Calculations on ordered Na0.5Li0.5MgF3 in Amm2 with PBEsol+D3(BJ) (remark: doubtful: it includes the strain energy of another functional's geometry) yield a formation energy referenced to the Cmcm phases of NaMgF3 and LiMgF3 of 6.716 meV/atom.